We ran ωB97X-D3(BJ) on the ligand-exchange pathway from InHCl2 + SiH4 to InH2Cl + SiH3Cl in the gas phase and found that its In-H distance (new bond, first product) is 1.70 Å, its In–H Mayer bond order in the first product (new bond) is 0.95, its In Hirshfeld charge (first product) is 0.55 e, its Si-Cl distance (new bond, second product) is 2.05 Å, its Mayer bond index for the Si-Cl bond formed in the second product is 1.13 and its partial atomic charge of silicon in the second product (Hirshfeld method) is 0.34 e.